Simulation summary

| Crystal | Space group | Case | Method | Remark | Result |
|---|---|---|---|---|---|
| corundum (alumina) | - | Mg–N complex (Mg_Al–N_O), charge -1, spin 1/2, about C1 symmetry, nucleus: Mg with 5 O at 1.93 to 2.12 Å and 1 N at 2.18 Å, part of the defect, 2.18 Å from the atom with the most spin | hybrid DFT (HSE06) | - | quadrupole coupling eQVzz/h of ²⁵Mg 4.48 MHz; field-gradient asymmetry η 0.21; net spin on the atom (in its Voronoi cell) 0.024 electrons; net s spin on the atom (in its PAW sphere) 0.002 electrons; net p spin on the atom (in its PAW sphere) 0.004 electrons; net d spin on the atom (in its PAW sphere) 0.003 electrons |
| MgO | Fm-3m | B on Mg's site next to F on O's site, charge +1, spin 1/2, about Cs symmetry, nucleus: Mg with 6 O at 2.04 to 2.11 Å and 1 B at 2.54 Å, 2.54 Å from the atom with the most spin, mean of 2 alike | r2SCAN on HSE06 geometries | - | quadrupole coupling eQVzz/h of ²⁵Mg -1.31 MHz; net spin on the atom (in its Voronoi cell) 0.006 electrons |
| wurtzite gallium nitride | P6₃mc | Cd–Mg complex (Cd_Ga–Mg_Ga), charge 0, spin 1, about Cs symmetry, nucleus: Mg with 4 N at 2.02 to 2.06 Å, part of the defect, 2.06 Å from the atom with the most spin | hybrid DFT (HSE06) | - | quadrupole coupling eQVzz/h of ²⁵Mg 7.44 MHz; field-gradient asymmetry η 0.23; net spin on the atom (in its Voronoi cell) 0.001 electrons; net s spin on the atom (in its PAW sphere) -0.002 electrons; net d spin on the atom (in its PAW sphere) 0.002 electrons |
| h-BN | P63/mmc | Mg on B's site next to N on B's site, at the measured lattice, charge +2, spin 1/2, about C1 symmetry, nucleus: Mg with 4 N at 1.94 to 2.11 Å, part of the defect, 1.97 Å from the atom with the most spin | DD-PBE0 on HSE06 geometries | - | quadrupole coupling eQVzz/h of ²⁵Mg -14.4 MHz; net spin on the atom (in its Voronoi cell) 0.000 electrons |
| HZO | Pc | Mg–Ti complex (Mg_Hf–Ti_Hf), polar orthorhombic phase, Hf and Zr in alternate (001) planes, charge -1, spin 1/2, about C1 symmetry, nucleus: Mg with 6 O at 2.08 to 2.34 Å, part of the defect, 2.1 Å from the atom with the most spin | r2SCAN on HSE06 geometries | this charge is never the stable one | quadrupole coupling eQVzz/h of ²⁵Mg 4.88 MHz; net spin on the atom (in its Voronoi cell) -0.005 electrons |
| ferroelectric orthorhombic hafnium oxide | - | Mg–N complex (Mg_Hf–N_O), charge +2, spin 1/2, on the O site with 3 Hf at a mean 2.10 Å, about C1 symmetry, nucleus: Mg with 6 O at 1.93 to 2.36 Å and 1 N at 2.29 Å, part of the defect, 2.29 Å from the atom with the most spin | hybrid DFT (HSE06) | the electron may be partly the host's own | quadrupole coupling eQVzz/h of ²⁵Mg 12.8 MHz; field-gradient asymmetry η 0.79; net spin on the atom (in its Voronoi cell) 0.004 electrons; net s spin on the atom (in its PAW sphere) -0.001 electrons; net p spin on the atom (in its PAW sphere) -0.001 electrons; net d spin on the atom (in its PAW sphere) 0.001 electrons |
| cubic diamond (carbon) | - | Mg–Sn complex (Mg_C–Sn_C), charge -1, spin 1/2, about C1 symmetry, nucleus: Mg with 9 C at 1.82 to 2.07 Å and 1 Sn at 2.30 Å, part of the defect, 1.82 Å from the atom with the most spin | hybrid DFT (HSE06) | the sign means little, as η is near 1 | quadrupole coupling eQVzz/h of ²⁵Mg -10.7 MHz; field-gradient asymmetry η 0.99 |
| zinc-blende gallium phosphide | - | Mg–H complex (Mg_Ga–Hᵢ), charge -1, spin 1/2, about Cs symmetry, nucleus: Mg with 1 H at 2.13 Å and 4 P at 2.44 to 2.49 Å, part of the defect, 3.92 Å from the atom with the most spin | r2SCAN on HSE06 geometries | this charge is never the stable one | quadrupole coupling eQVzz/h of ²⁵Mg 6.01 MHz; net spin on the atom (in its Voronoi cell) 0.034 electrons |